YNiGe2 (space group Cmcm, no. 63)
functional: DFT-r2SCAN
electronic DOS in a window of about ±0.2 eV centered on the Fermi energy: 0.376 states/eV per atom

La2ScGe2, (100) slab, about 8 Å thick (on the ordered crystal's own axes), with Lu for the outermost La
functional: MS0
electronic DOS in a window of about ±0.2 eV centered on the Fermi energy: 0.832 states/eV per atom